Computed values

According to GGA-PBE, Co$_{2}$CaO$_{4}$ (Fd$\bar{3}$m, no. 227) (remark: doubtful: it includes the strain energy of another functional's geometry) has an energy relative to the Pnma structure of 43.89 meV/atom.